{"compound": "NiGdO2", "space_group": "R-3m", "method": "MACE-MPA-0 (machine-learned potential)", "mean atomic volume [Å³/atom]": 17.1}